Simulation summary

crystal	space group	case	method	remark	result
In9Ir2Sr	P6/mmm, #191	neutral In vacancy (10-fold site), 36-atom supercell, referenced to the pure elements	DFT-HSE06	doubtful: it includes the strain energy of another functional's geometry	formation energy 1.12 eV
Al3Fe4Si	P4/mmm, #123	-	PET-OMat-S (machine-learned potential)	-	elastic constant C44 134.6 GPa; Poisson's ratio (Hill average) 0.268; longitudinal speed of sound in a polycrystal 7.189 km/s; transverse speed of sound in a polycrystal 4.050 km/s; elastic Debye temperature 594.5 K
SnCdPb2S4	Pmm2, #25	neutral antisite Sn on the Pb sublattice (site 2 of 2), 32-atom supercell, referenced to the pure elements	MS-PBEl	doubtful: it includes the strain energy of another functional's geometry	formation energy 0.34 eV
AuNi2PtSc4 (10-10) surface	R-3m, #166	5.3 Å thin film	DFT-PBEsol	-	density of states within about 0.2 eV of the Fermi level 0.806 states/eV per atom
XA-type CoFe2Si	-	-	HISS	-	density of states within about 0.4 eV of the Fermi level 0.589 states/eV per atom; spin polarisation near the Fermi level -58.72 %; largest spin moment on one atom 3.060 μB
YMg4Ca5 (110) surface	P4/mmm, #123	8.2 Å thin film	DFT-HSE06	-	work function 3.04 eV
AuKTe2 (100) surface	P4/mbm, #127	16.1 Å thin film	revTPSS	doubtful: it includes the strain energy of another functional's geometry	surface energy 0.12 J/m²
SiSb2Te4	R-3m, #166	sheet, 2L	r2SCAN+rVV10	-	electron affinity 4.17 eV
Sn2W4TeS7Se4	P1, #1	two dopants in close proximity	r2SCAN+rVV10	doubtful: the reference from which the result counts may be unsound	interaction energy of the pair (negative for attraction) 0.474 eV
Ni6SbTe2	I4mm	(100) surface, 3.8 Å film	DFT-PBEsol	-	work function 4.55 eV
MgVO3	Cmcm	Sb substituting for V, 1 in 6	r2SCAN+D3(BJ)-ATM	-	calculated widest gap near the Fermi level 1.843 eV; calculated gap between filled and empty levels 0.730 eV
NiIrY2	Amm2, #38	-	MGGAC	-	density of states within about 0.2 eV of the Fermi level 0.618 states/eV per atom; mean Fermi velocity 3.987 10⁵ m/s
Mg2YGa4	C2/c	(100) surface, 8.1 Å film	GAM	doubtful: it includes the strain energy of another functional's geometry	surface energy 0.96 J/m²
CaAuAl	P-62m	(10-10) surface, 18.5 Å film	DFT (LDA)	-	work function 2.96 eV
In6N3PAs2	P31m, #157	-	N12	-	density of states within about 0.4 eV of the Fermi level 0.146 states/eV per atom
MgCd2Hg2S5	Imm2	-	BEEF-vdW	-	hole mass (harmonic mean over directions) 0.325 m_e